Simulation summary

When Sn2AuLa5 (Pbam, no. 55) is calculated with DFT (r2SCAN), the colour CIELAB (L*) is 76, the colour CIELAB (a*) is 2, the colour CIELAB (b*) is 4 and the colour CIELAB (C*) is 4.
When Zn2AuCu (I-4m2, no. 119) is calculated with DFT (r2SCAN), the colour CIELAB (L*) is 88, the colour CIELAB (a*) is 1, the colour CIELAB (b*) is 7 and the colour CIELAB (C*) is 7.
When AgPtCa6Sr2 (Fm-3m, no. 225) is calculated with DFT (r2SCAN), the colour CIELAB (L*) is 83, the colour CIELAB (a*) is 0.00, the colour CIELAB (b*) is 6 and the colour CIELAB (C*) is 6.
We ran DFT (r2SCAN) on InRh4Y3 (R-3m, no. 166) and found that its colour CIELAB (L*) is 71, its colour CIELAB (a*) is 5, its colour CIELAB (b*) is 6 and its colour CIELAB (C*) is 8.
We ran DFT (r2SCAN) on PtY3Ge3 (C2/m, no. 12) and found that its colour CIELAB (L*) is 72, its colour CIELAB (a*) is -1, its colour CIELAB (b*) is 0.00 and its colour CIELAB (C*) is 1.
When Hf4BC2 (Cmcm) is calculated with DFT (r2SCAN), the colour CIELAB (L*) is 74, the colour CIELAB (a*) is -3, the colour CIELAB (b*) is 8 and the colour CIELAB (C*) is 8.
When Zr6MoRh5 (Cmmm) is calculated with DFT (r2SCAN), the colour CIELAB (L*) is 77, the colour CIELAB (a*) is 1, the colour CIELAB (b*) is 6 and the colour CIELAB (C*) is 6.
When SnNi2Mg2 (Immm, no. 71) is calculated with DFT (r2SCAN), the colour CIELAB (L*) is 76, the colour CIELAB (a*) is 4, the colour CIELAB (b*) is 0.00 and the colour CIELAB (C*) is 4.
When BiSn6Ir5 (I4mm, no. 107) is calculated with DFT (r2SCAN), the colour CIELAB (L*) is 76, the colour CIELAB (a*) is 3, the colour CIELAB (b*) is 1 and the colour CIELAB (C*) is 3.
We ran DFT (r2SCAN) on LiErSn (P63mc) and found that its colour CIELAB (L*) is 76, its colour CIELAB (a*) is 1, its colour CIELAB (b*) is 11 and its colour CIELAB (C*) is 11.
When La3NiAl3Sn2 (P-62m) is calculated with DFT (r2SCAN), the colour CIELAB (L*) is 77, the colour CIELAB (a*) is 3, the colour CIELAB (b*) is -1 and the colour CIELAB (C*) is 4.
When Ir2NbMg (P4/mmm, no. 123) is calculated with DFT (r2SCAN), the colour CIELAB (L*) is 79, the colour CIELAB (a*) is 4, the colour CIELAB (b*) is 2 and the colour CIELAB (C*) is 4.
When Ga2RhMgSc4 (R-3m, no. 166) is calculated with DFT (r2SCAN), the colour CIELAB (L*) is 78, the colour CIELAB (a*) is -1, the colour CIELAB (b*) is 6 and the colour CIELAB (C*) is 6.
We ran DFT (r2SCAN) on La2Au6Ga (P-3m1) and found that its colour CIELAB (L*) is 84, its colour CIELAB (a*) is -3, its colour CIELAB (b*) is 7 and its colour CIELAB (C*) is 8.
When BaSrRh2Ge2 (P4mm) is calculated with r2SCAN+rVV10, the colour CIELAB (L*) is 70, the colour CIELAB (a*) is 6, the colour CIELAB (b*) is 10 and the colour CIELAB (C*) is 12.
When PtCo3 (I4/mmm, no. 139) is calculated with DFT (r2SCAN), the colour CIELAB (L*) is 83, the colour CIELAB (a*) is 2, the colour CIELAB (b*) is 0.00 and the colour CIELAB (C*) is 2.